Computed values

With r2SCAN on r2SCAN+rVV10 geometries, we obtain for a surface Mo atom (bonded to 2 O and 10 Mo, and to O of the adsorbate; 1.1 Å below the adsorbate-free surface's top heavy atom) beside intact adsorbed Hf(OMe)4 on p(2×1)-O/Mo(110) (0.5 ML, threefold hollow) (adsorbate coverage of 0.89 per nm²) a ground-state Bader charge of Mo of 0.63 e and an atoms-in-molecules (AIM) charge on Mo with the core vacancy present and its charge counted of 0.17 e.